{"formula": "amorphous InGaZnO_x (In/Ga/Zn molar ratio 2/1/1)", "case": "metal with a share of the trapped electrons at interstitial H (charge -1; with two electrons trapped on metals)", "xc": "r²SCAN", "remark": "such values missed their lab check, which had only other elements; a learned potential made the glass; most sites may ionize in a larger cell; some sites aren't minima in HSE06; most sites include a lasting rearrangement of the glass; most sites are probably less stable than at charge +1", "average magnitude of C_Q = e²qQ/h for ¹¹⁵In over the 11 sites with In–O coordination number 5 [MHz]": 237}